Computed values

compound & space group & system & functional & result \\
\hline
ZnSb$_{2}$ & P2$_{1}$/c & (001) slab, 4.3 Å thick & DFT-HSE06 & conduction band minimum below the vacuum level 4.39 eV \\
Y$_{3}$Zn & Cmmm & - & PET-MAD-S 1.6 (machine-learned potential) & average volume per atom 28.1 A^3/atom \\
B2Fe3Ho & P6/mmm, #191 & - & DFT-PBEsol & magnetic moment 1.15 μB per atom \\
Pt$_{3}$Cu$_{8}$ & C2/m & neutral C interstitial, 33-atom host supercell & r2SCAN+SOC & density of states N(E) averaged over approximately E$_{F}$ ± 0.4 eV 0.367 states/eV per atom \\
Ba2P7Br & P21/m & neutral P interstitial, 40-atom cell, from the pure elements & DFT-PBEsol & defect formation energy 1.61 eV \\
La8As5P & I-4 & - & vdW-DF3-opt1 & density of states N(E) averaged over approximately E$_{F}$ ± 0.4 eV 0.850 states/eV per atom \\
HgBiAs & P3m1 & (11-20) surface, 4.1 Å film & DFT-HSE06 & computed energy gap 0.65 eV \\
ordered BiSbTe$_{0.5}$Se$_{2.5}$ & - & 2D sheet & DFT-r2SCAN & effective mass of electrons 0.13 m₀ \\
ScZr$_{3}$O & R$\bar{3}$m & - & optPBE-vdW & density of states N(E) averaged over approximately E$_{F}$ ± 0.4 eV 1.002 states/eV per atom \\
monoclinic InNbO$_{4}$ & - & Re dopant on a Nb site, site fraction 1/4 & DFT-HSE06 & lattice parameter along the a axis 4.833 Å; length of lattice vector b 5.759 Å; unit-cell edge length c 5.171 Å; ⟨d⟩ from the doped site to its 6 NNs 1.965 Å; volume change per atom -0.170 % \\
SrAu$_{3}$Ag$_{2}$ & P6/mmm & - & rev-vdW-DF2 & density of states N(E) averaged over approximately E$_{F}$ ± 0.4 eV 0.389 states/eV per atom \\
SrLaIn & P6$_{3}$/mmc & (11$\bar{2}$0) slab, 11.2 Å thick & r2SCAN+SOC & work function 3.16 eV \\